First-principles data

Within GGA-PBE, TaPb2CGe2 (P3m1) is found to have a density of states within about 0.2 eV of the Fermi energy of 0.462 states/eV per atom.
Within GGA-PBE, ordered Mg0.25Cd0.25Zn0.5O (Pm) is found to have a hole effective mass m_h* harmonically averaged over directions of 0.529 m₀.